formula, space group, case, method, remark, result
amorphous In2O3, -, "O atom (bonded to 3 In; 3.32 Å from the defect) at an O vacancy (charge +2; the missing O was bonded to 4 In; nearest metals In at 2.2 Å, In at 2.3 Å, In at 2.3 Å, In at 2.7 Å and In at 3.6 Å)", r2SCAN, "not checked against measurements; a learned potential made the glass; includes a lasting rearrangement of the glass; without the cell's charged background, about 0.2 eV higher per unit of positive charge; with the core hole its sign may differ", initial-state O 1s core-level binding energy shift relative to the O average in the defect-free film -0.01 eV; change in the atom's initial-state O 1s binding energy on introducing the defect -0.13 eV
"indium gallium oxide (amorphous, 1 In per 2 Ga)", -, "O atom (bonded to 1 In and 2 Ga; to 2 In and 2 Ga without the defect; 3.11 Å from the defect) at an O vacancy (charge +2; the missing O was bonded to 4 In; nearest metals In at 2.0 Å, In at 2.2 Å, In at 2.5 Å, Ga at 3.2 Å and In at 3.5 Å)", r2SCAN, such values missed their lab check; a learned potential made the glass; includes a lasting rearrangement of the glass, oxygen-17 quadrupolar coupling C_Q 3.67 MHz; electric-field-gradient (EFG) asymmetry η 0.46
OH-terminated amorphous Al2O3 (7.2 OH nm⁻²), -, "reaction [C2H3O2]* + Mo(PhEt)2 → [C2H3O2]Mo(PhEt)* + PhEt (Mo(PhEt)2 = bis(ethylbenzene)molybdenum) at a full inhibitor layer of acetic acid (bound by AcOH + OH* → C2H3O2* + H2O; 5.4 per nm²), less one molecule per cell,, 1.11 nm² cell, gas at 10 Pa", transition-state theory on rev-vdW-DF2//r2SCAN+rVV10, not checked against measurements; a higher saddle may lie on the way; an unconfirmed saddle; one patch of a glass that a learned potential made; the reference layer relaxed to a lower form; the slab has a lower form; with estimated vibrations, "common logarithm of the net per-site reaction rate in s⁻¹ at 150 °C, competition from other reactions ignored -13.2; common logarithm of the net per-site reaction rate in s⁻¹ at 250 °C, competition from other reactions ignored -10.9; common logarithm of the net per-site reaction rate in s⁻¹ at 350 °C, competition from other reactions ignored -9.3"
Si2N2O, Cmc21, "Fe on Si's site, in its lowest form at each charge", DD-r2SCAN, not checked against measurements, relaxation volume ΔV_rel of the 0 charge state 8.6 Å³
reaction of adsorbed EtCp with adsorbed O to form cyclo[C(CH2CH2)CHCHCHCH]* and OH* on the Mo(110) surface, -, -, r2SCAN+rVV10//rev-vdW-DF2, not checked against measurements, "reaction energy relative to isolated adsorbed species, without coadsorbate interactions 0.50 eV"
Al(CH3)F2/CoAl(110) with mixed Al/Co termination, -, -, RPBE//rev-vdW-DF2, "the same calculation in rev-vdW-DF2 missed its lab check; some starts fell apart, so it may be short-lived", "E_ads (negative if bound) -0.95 eV; ΔE_form (ref. Al(s), CH4(g), HF(g), H2(g)) -2.83 eV"
exchange reaction AlH(CH3)2(g) + SiCl4(g) → AlH(CH3)Cl(g) + SiCl3CH3(g), -, -, ωB97X-D3(BJ), -, r(Al–C) of the reacting bond in the first reactant 1.95 Å; MBO(Al–C) for the reacting bond in the first reactant 1.06; atomic charge of Al in the first reactant from Hirshfeld population analysis 0.55 e; reacting Si-Cl bond distance in reactant 2 2.02 Å; Mayer's bond order for the reacting silicon-chlorine bond in the second-listed reactant 1.25; Hirshfeld charge of the silicon atom in the second reactant 0.34 e
α-cristobalite SiO2 (101) with silanol number αOH = 4.9 nm⁻² (single silanols), -, "C atom (in a molecule with no bond to the surface; bonded to 3 H and N; one of 2 alike) of intact adsorbed HNMe2, coverage 0.61 per nm²", HSE06 ΔSCF on r2SCAN+rVV10 geometries, not checked against measurements, core-level C 1s binding-energy shift (relative to C bonded to 3 H and N in gaseous HNMe2) -0.08 eV
gaseous RuF2(NH2)⁻, -, "triplet, anion of: amidodifluororuthenium", ωB97X-D3(BJ), -, q_Hirshfeld(Ru) 0.15 e; partial charge per F atom (Hirshfeld) -0.42 e; Hirshfeld charge of the amido ligand -0.31 e; Hirshfeld spin population on the Ru atom 1.71; Hirshfeld atomic spin population of each F 0.10; spin population of the amido fragment from Hirshfeld analysis 0.08
Ge-doped polar orthorhombic (Pca2_1) Hf0.5Zr0.5O2 with Ge on 6.25% of the cation sites and uncompensated vacancies on 3.12% of the O sites, -, "stress-free, one quasi-random Hf15Zr15Ge2O62 cell", r2SCAN+rVV10, not checked against measurements, a-axis lattice constant 5.266 Å; lattice constant b 5.026 Å; cell length c 5.088 Å
the reaction CH3NC* → CH2NC* + H* on Cu(111), -, -, rev-vdW-DF2, not checked against measurements, "reaction energy relative to isolated adsorbed species, without coadsorbate interactions 0.81 eV"
the gas-phase dissociative ionization e⁻ + C3F3 → CF2⁺ + C2F + 2 e⁻, -, parent molecule: trifluoropropargyl radical, ωB97M-V//ωB97X-D3(BJ), not checked against measurements, thermodynamic threshold (T = 0 K) 15.31 eV
an O vacancy with 2 Al in place of Zr and Hf beside it near the interface of orthorhombic Hf0.5Zr0.5O2(100) on amorphous SiO2, -, 0.7 Å into the orthorhombic Hf0.5Zr0.5O2 from interface 1, TASK, one site in one model; one charge is only metastable; the same calculation in HSE06 missed its lab check, "trap energy above the o-Hf0.5Zr0.5O2 valence band maximum, 0/-1 transition 5.58 eV"
amorphous indium gallium zinc oxide with an atomic ratio of In:Ga:Zn = 3:1:2, -, "Zn atom (bonded to 4 O; to 5 O without the defect; 2.64 Å from the defect) at interstitial H (charge -1; as H on metal; nearest metals In at 1.8 Å, In at 2.1 Å, Zn at 2.6 Å, Ga at 3.1 Å and In at 3.2 Å)", r2SCAN, "not checked against measurements; a learned potential made the glass; usually not the lowest form at this charge; without the cell's charged background, about 0.2 eV higher per unit of positive charge; with the core hole its sign may differ", initial-state Zn 1s core-level binding energy shift relative to the Zn average in the defect-free film 0.32 eV; change in the atom's initial-state Zn 1s binding energy on introducing the defect 0.48 eV
orthorhombic La2Ni3, #64, "r2SCAN structure, axes a < c < b", PBEsol + Boltzmann transport with a constant mean free path, not checked against measurements, "transverse orbital magnetoresistance Δρ/ρ at Bλ = 100 T nm (averaged over three axes) 2.4 %; transverse orbital magnetoresistance Δρ/ρ at Bλ = 1000 T nm (averaged over three axes) 62 %; longitudinal orbital magnetoresistance Δρ/ρ at Bℓ = 100 T nm, averaged over three axes 1.1 %; longitudinal orbital magnetoresistance Δρ/ρ at Bℓ = 1000 T nm, averaged over three axes 20 %"
thermal atomic layer deposition of Ni2Si on the Ni-terminated (100) surface of δ-Ni2Si (lattice parameters b < a < c) by sequential exposure to Ni(CH2CHCH2)2 and SiH3Cl, -, "doses: 10 Pa for 2 s then 100 Pa for 10 s, with 5 s purges", a mean-field microkinetic model on optB88-vdW//rev-vdW-DF2 (worse than guessing on published processes), "this model missed its lab check; growth from the precursor alone may be false; the precursor already loosens a ligand as it lands; the model has no sink for the precursor's carbon, so any that stays limits growth; saturation is unsure, as dense layers rebuild the surface; self-limited growth, off the film's composition, with solid C favoured", net Ni GPC at 100 °C 0.89 atoms/nm²; net Si GPC at 100 °C 0.00 atoms/nm²